Computed values

compound	space group	theory	remark	elastic stiffness c44 [GPa]	ν_VRH	longitudinal wave velocity of the polycrystalline aggregate [km s⁻¹]	shear sound speed (polycrystalline) [km s⁻¹]	θ_D from elastic constants [K]
rubidium gold chloride Rb2AuCl	R-3m, No. 166	SevenNet-0+D3(BJ) (machine-learned potential)	doubtful: it relaxed to a cell whose proportions differ from the given one's by over 8%	16.24	0.266	2.694	1.522	148.7
scandium indium gallium nitride ScInGaN3	P3m1, No. 156	MACE-MPA-0 (machine-learned potential)	-	74.74	0.298	6.769	3.630	537.1